Calculated properties

Crystal  Space group  Case  Theory  Average lateral strain [%]
trigonal B2AlP2As  P3m1, No. 156  +2.4% uniaxial strain along [0001]  PBE  -0.360
alpha-quartz silica  P3_221, No. 154  +2% uniaxial strain along [0001]  PBEsol  -0.112
trigonal Ga2CO  P3m1, No. 156  -0.5% uniaxial strain along [11-20]  PBEsol  0.170
rhombohedral Al2BiScO6  R3, No. 146  +1.6% uniaxial strain along [0001]  PBE  -0.231
hexagonal NbSiC2  P6_3mc, No. 186  -0.8% uniaxial strain along [11-20]  PBE  0.194
rhombohedral GaTlZnO4  R3m, No. 160  +1% uniaxial strain along [11-20]  PBE  -0.355
rutile GeO2  P42/mnm  -1.5% uniaxial strain along [001]  PBE  0.576
trigonal Sn2In4Au3  P-3m1, No. 164  +2.25% uniaxial strain along [0001]  r2SCAN  -0.798
indium nitride  -  +2.4% uniaxial strain along [0001]  PBEsol  -0.627
ScNbN2I2  P-6m2  -0.5% uniaxial strain along [0001]  PBE+D3(BJ)  0.063
trigonal Cd2CaP2  P-3m1, No. 164  -0.8% uniaxial strain along [11-20]  PBEsol  0.215
hexagonal vanadium diboride  -  -1.6% uniaxial strain along [1-100]  PBE  0.297
NiAs-type MoN  P63/mmc  -3% uniaxial strain along [1-100]  PBE  0.744
rhombohedral GaInNSb  R3m, No. 160  -1.6% uniaxial strain along [0001]  PBEsol  0.468
hexagonal MoW2HfN4  P-6m2, No. 187  +0.5% uniaxial strain along [0001]  PBEsol  -0.139
rhombohedral ordered InSe0.5S0.5  R3m, No. 160  +1.5% uniaxial strain along [0001]  PBE+D3(BJ)  -0.201
tetragonal In2Sc5N7  I4/mmm, No. 139  +1.5% uniaxial strain along [001]  PBE  -0.362
rhombohedral ordered LiTa0.5Nb0.5O3  R-3, No. 148  -2.4% uniaxial strain along [0001]  PBEsol  0.785
trigonal SnTaZrSe6  P3m1, No. 156  -0.5% uniaxial strain along [11-20]  r²SCAN+D3(BJ)  0.113
Co2AgPd  P-6m2  -0.8% uniaxial strain along [1-100]  PBE  0.256
tetragonal Ruddlesden–Popper La4310  -  +1% uniaxial strain along [001]  PBEsol  -0.311
Ga2O3  R-3  -1.2% uniaxial strain along [0001]  PBEsol  0.204
rhombohedral magnesium germanium nitride  R-3m, No. 166  +0.8% uniaxial strain along [0001]  PBE  -0.065
hexagonal ordered Si0.5Ge0.5  P-6m2, No. 187  -1% uniaxial strain along [11-20]  PBEsol  0.186
Zr2PbSiO8  I-4m2  +0.8% uniaxial strain along [001]  PBEsol  -0.273
rhombohedral AlScGaInO6  R3, No. 146  -1% uniaxial strain along [0001]  PBEsol  0.246
trigonal ordered Sn0.75Si0.75Ge0.5C  P3m1, No. 156  +0.5% uniaxial strain along [1-100]  rev-vdW-DF2  -0.133
GeSiCSn  R3m  +1% uniaxial strain along [0001]  PBEsol  -0.146
tetragonal ordered Hf0.5Zr0.5O2  P-4m2, No. 115  -1.6% uniaxial strain along [110]  PBE  0.362
Sc2In3Al2N7  R3m  +0.5% uniaxial strain along [0001]  r2SCAN  -0.089
hexagonal CuMg2  P6_222, No. 180  -1% uniaxial strain along [1-100]  r2SCAN  0.292
tetragonal SnSeN2S  I-4m2, No. 119  -1% uniaxial strain along [110]  PBEsol  0.346